Computed values

crystal & space group & theory & remark & magnetization M [μB per atom] \\
\hline
VMo2B4 & Immm & r2SCAN & the magnetic order is undecided & 0.00 \\
Hf8Na2C7O2 & #166 & r²SCAN+rVV10 & - & 0.00 \\
Bi2Pt5Hf & #139 & r2SCAN & - & 0.00 \\
Ba4Ni4MoO28P7 & #1 & r²SCAN+U & the magnetic order is undecided & 0.02 \\
Ga8BeMg3Te16 & #81 & r2SCAN & - & 0.00 \\
CaSc3O5 & Cmcm & r2SCAN & - & 0.00 \\
Zn2GeO4 & I-42d & HSEsol & - & 0.00 \\
SnPbHf5B8 & #156 & r2SCAN & - & 0.00 \\
Au2Ca3Ba3Si & #189 & r2SCAN & - & 0.00 \\
MoPtO4 & #82 & r²SCANh & - & 0.00 \\
Ti8N9 & #139 & r2SCAN & - & 0.00 \\
MnRh2Zn & Fm-3m & r2SCAN & - & 0.00 \\
In4ScAg5Se10 & #122 & r²SCAN+rVV10 & - & 0.00 \\
Ga2Mn6B & #139 & r2SCAN & - & 0.00 \\
GaPt2Ge & #26 & r2SCAN & - & 0.00 \\
AlAs2O6 & #173 & r2SCAN & - & 0.00 \\